Compound, Space group, System, Theory, Remark, Energy of substitution [eV]
monoclinic GeMg2N4Si, #4, "O_N (site 4 of 4), on 1 of 16 sublattice sites", MACE-MPA-0 (machine-learned potential), -, -2.39
cubic Si2Sr, -, "Ba_Sr, on 1 of 16 sublattice sites", optB88-vdW, doubtful: it includes the strain energy of another functional's geometry, -0.03
4H-SiC, P63mc, "B substituting for C (site 1 of 2), 1 in 16", PBEsol, doubtful, 2.09
rhombohedral Au2MgPbSn2, #160, "Bi_Pb, on 1 of 4 sublattice sites", PBE, doubtful: it includes the strain energy of another functional's geometry, 0.09